First-principles data

monocation [Ru(SO4)(H2O)5]⁺ in water solution, octahedral, doublet, ligand bound by 1 sulfuryl O; ligand, in any protonation state: sulfate; ωB97M-V/SMD//B3LYP-D4 with no outer waters; Wiberg bond order from Ru to the ligand's sulfuryl O 0.56; minimum Ru–water Wiberg bond order 0.33; maximum Ru–OH₂ Wiberg bond index 0.41